Calculated properties

formula; symmetry; case; method; remark; result
LaSbO4; P2_1/c, no. 14; -; r2SCAN with HSE06 band edges; only lower bounds; "Fermi-level limit for hole doping measured upward from the top of the valence band 1.22 eV; depth of the n-type pinning level below EC 0.66 eV"
β-Li3TaO4; -; nitrogen replacing oxygen (N_O), Wyckoff position 8f (0.17, 0.38, 0.86); r2SCAN with HSE06 band edges; -; free-to-bound emission linewidth at 300 K (electron capture in charge state 0) 0.77 eV
MgTeO4; P2/c, no. 13; native tellurium interstitial (Te_i); hybrid DFT (HSE06); further charges may be stable; "ε(2+/4+) − Ev 2.20 eV; Ec − ε(2+/4+) 1.42 eV; ε(1+/2+) − Ev 3.39 eV; Ec − ε(1+/2+) 0.23 eV; ε(0/1+) − Ev 3.56 eV; Ec − ε(0/1+) 0.06 eV"
indium tin oxide (In2SnO5); Cmcm, no. 63; zirconium replacing indium (Zr_In), in the growth regime where the defect forms most readily; r2SCAN with HSE06 band edges; -; defect formation energy at mid-gap -1.50 eV